{"compound": "Zr2Co2In", "space_group": "P4/mbm", "method": "PBEsol", "V/N [Å^3/atom]": 16.4}
{"compound": "GeSi5N8", "space_group": "Pm", "system": "-3% biaxial strain in the (010) plane, other dimensions held", "method": "GFN1-xTB (tight binding)", "computed band gap [eV]": 4.71}